DFT results

compound & case & theory & remark & reaction energy for uptake of the ligand [eV] \\
\hline
non-crystalline HfOF$_{2}$ & reaction HfBr2* + F* + HBr(g) → HfBr3* + HF(g) at a top Hf atom (originally bonded to 6 F), lateral cell area of 1.39 nm² & HSE06-D3(BJ)//r2SCAN+rVV10 & not checked against measurements; a state may be metastable; one site of one small amorphous model & 0.24 \\
amorphous HfO$_{2}$ film surface carrying 6.7 fluorine atoms per nm² & reaction Hf(C2H5)3* + F* + Zn(C2H5)2(g) → Hf(C2H5)4* + ZnF(C2H5)(g) at a top Hf atom (originally bonded to 5 F and 1 O), lateral cell area of 1.19 nm² & ωB97M-V//r2SCAN+rVV10 & not checked against measurements; a state may be metastable; one patch of a glass that a learned potential made; the surface is metastable, as it has a lower form & 2.09 \\
ZnF2(110) & reaction Zn* + F* + SiH4(g) → ZnH* + SiH3F(g) at a top Zn atom (originally bonded to 5 F), 1.65 nm² cell & rev-vdW-DF2//r2SCAN+rVV10 & not checked against measurements; a state may be metastable & 0.06 \\
non-crystalline AlOF & reaction AlH* + F* + SiH4(g) → AlH2* + SiH3F(g) at a top Al atom (originally bonded to 4 F and 2 O), on a reconstructed surface, cell area 1.39 nm² & rev-vdW-DF2//r2SCAN+rVV10 & not checked against measurements; a state may be metastable; one site of one small amorphous model & 0.97 \\
clean (111) surface of bixbyite Y$_{2}$O$_{3}$ & reaction Y* + Htfac(g) → Y(tfac)* + H* (on O) (tfac = trifluoroacetylacetonate) at a top Y atom (originally bonded to 5 O), lateral cell area of 1.94 nm² & r2SCAN+rVV10 & not checked against measurements; a state may be metastable & -3.46 \\
HfF4(100) with one added HfF4 unit & reaction HfBr2* + F* + HBr(g) → HfBr3* + HF(g) at the added Hf atom (originally bonded to 6 F), 1.52 nm² cell & rev-vdW-DF2//r2SCAN+rVV10 & not checked against measurements & 0.31 \\
amorphous SiO2 with 4.1 F per nm² & reaction Si* + F* + C2H6(g) → Si(C2H5)* + HF(g) at a top Si atom (originally bonded to 3 O and 1 F), 1.45 nm² cell & RPBE//r2SCAN+rVV10 & not checked against measurements; one patch of a glass that a learned potential made & 1.44 \\
unmodified α-Al$_{2}$O$_{3}$(0001) surface & reaction Al* + Hacac(g) → Al(acac)* + H* (on O) at a top Al atom (originally bonded to 3 O), lateral cell area of 1.37 nm² & RPBE//r2SCAN+rVV10 & not checked against measurements & -1.68 \\
SnF$_{4}$ (001) surface & reaction Sn* + F* + HCl(g) → SnCl* + HF(g) at a top Sn atom (originally bonded to 6 F), lateral cell area of 1.65 nm² & HSE06-D3(BJ)//r2SCAN+rVV10 & not checked against measurements & -0.43 \\
LaF3(0001) & reaction La* + F* + CH3OH(g) → La(OCH3)* + HF(g) at a top La atom (originally bonded to 9 F), 1.33 nm² cell & r2SCAN+rVV10 & not checked against measurements & 0.56 \\
α-AlF3(01-12) with one added AlF3 unit & reaction Al(NMe2)2* + F* + HNMe2(g) → Al(NMe2)3* + HF(g) at the added Al atom (originally bonded to 5 F), 1.92 nm² cell & HSE06-D3(BJ)//r2SCAN+rVV10 & not checked against measurements & 1.23 \\
β-ZrF4(100) with one added ZrF4 unit & reaction Zr(Me2amd)* + F* + H(Me2amd)(g) → Zr(Me2amd)2* + HF(g) (Me2amd = N,N'-dimethylacetamidinate) at the added Zr atom (originally bonded to 6 F), 1.54 nm² cell & RPBE//r2SCAN+rVV10 & not checked against measurements & 0.92 \\
fivefold site of GaF$_{3}$(01$\bar{1}$2) & reaction Ga* + F* + Hacac(g) → Ga(acac)* + HF(g) at a top Ga atom (originally bonded to 5 F), lateral cell area of 2.01 nm² & rev-vdW-DF2//r2SCAN+rVV10 & not checked against measurements & -1.01 \\
NiCl$_{2}$(10$\bar{1}$4) with one added NiCl$_{2}$ unit & reaction Ni(py)* + pyridine(g) → Ni(py)2* (py = pyridine) at the added Ni atom (originally bonded to 4 Cl), lateral cell area of 1.44 nm² & rev-vdW-DF2//r2SCAN+rVV10 & not checked against measurements & -0.99 \\
β-ZrF$_{4}$(100) carrying one extra ZrF$_{4}$ formula unit & reaction Zr(acac)* + F* + Sn(acac)2(g) → Zr(acac)2* + SnF(acac)(g) at the added Zr atom (originally bonded to 6 F), lateral cell area of 1.54 nm² & r2SCAN+rVV10 & not checked against measurements & -0.75 \\
bare β-Ga2O3(010) & reaction Ga* + CH3SH(g) → Ga(SCH3)* + H* (on O) at a top Ga atom (originally bonded to 3 O), 1.37 nm² cell & ωB97M-V//r2SCAN+rVV10 & not checked against measurements; the surface is metastable, as it has a lower form & -3.24 \\
CoCl$_{2}$ (10$\bar{1}$4) surface & reaction Co* + Cl* + H(Me2amd)(g) → Co(Me2amd)* + HCl(g) (Me2amd = N,N'-dimethylacetamidinate) at a top Co atom (originally bonded to 5 Cl), lateral cell area of 1.49 nm² & rev-vdW-DF2//r2SCAN+rVV10 & not checked against measurements; another spin state is close in energy; its electronic state is in doubt & 0.12 \\
LiF (100) surface & reaction Li* + CO(g) → Li(CO)* at a top Li atom (originally bonded to 5 F), lateral cell area of 1.18 nm² & HSE06-D3(BJ)//r2SCAN+rVV10 & not checked against measurements & -0.19 \\
fluorinated bixbyite In2O3(111), with 3.4 F per nm² & reaction In(acac)* + F* + Sn(acac)2(g) → In(acac)2* + SnF(acac)(g) at a top In atom (originally bonded to 3 O and 3 F), 1.78 nm² cell & HSE06-D3(BJ)//r2SCAN+rVV10 & not checked against measurements; a state may be metastable & -0.14 \\
fluorinated m-HfO$_{2}$($\bar{1}$11), F areal density 18.3 × 10¹⁴ cm⁻² & reaction Hf(NMe2)* + F* + HNMe2(g) → Hf(NMe2)2* + HF(g) at a top Hf atom (originally bonded to already come out onto the surface, 6.3 Å from its site, and has 6 F), on a reconstructed surface, cell area 1.31 nm² & HSE06-D3(BJ)//r2SCAN+rVV10 & not checked against measurements; the surface has many rebuilt forms, and lower ones may exist; the surface is metastable, as it has a lower form & 1.09 \\
fluorinated wurtzite ZnO(10-10), with 11.9 F per nm² & reaction Zn* + PEt3(g) → Zn(PEt3)* at a top Zn atom (originally bonded to 4 F and 1 O), 1.34 nm² cell & rev-vdW-DF2//r2SCAN+rVV10 & not checked against measurements; a state may be metastable; the surface is metastable, as it has a lower form & -1.41 \\
InF$_{3}$ (01$\bar{1}$2) surface & reaction In(acac)* + F* + Hacac(g) → In(acac)2* + HF(g) at a top In atom (originally bonded to 6 F), lateral cell area of 1.17 nm² & r2SCAN+rVV10 & not checked against measurements; a state may be metastable; crowded by its periodic images & 0.08 \\
SrF$_{2}$ (111) surface & reaction Sr* + F* + Zn(C2H5)2(g) → Sr(C2H5)* + ZnF(C2H5)(g) at a top Sr atom (originally bonded to 7 F), lateral cell area of 1.29 nm² & RPBE//r2SCAN+rVV10 & not checked against measurements & 2.26 \\
YF3(010) & reaction Y* + F* + Al(CH3)3(g) → Y(CH3)* + AlF(CH3)2(g) at a top Y atom (originally bonded to 8 F), 1.66 nm² cell & ωB97M-V//r2SCAN+rVV10 & not checked against measurements & 0.80 \\